r²SCAN with HSE06 band edges gives Ga on the N site in La₂GaN₃ in C2/c (Wyckoff 4e, x = 0, y = 0.99, z = 0.25) (remark: further charges may be stable) a free-to-bound emission linewidth at 300 K (hole capture in charge state +1) of 0.42 eV.
r²SCAN with HSE06 band edges predicts that a substitutional S impurity at the O site in Sm(IO₃)₃ in P2₁/c (Wyckoff 4e, x = 0.36, y = 0.66, z = 0.05) (remark: further charges may be stable) has a spectral width of the emission at T = 300 K (e⁻ capture, initial q = +1) of 0.58 eV.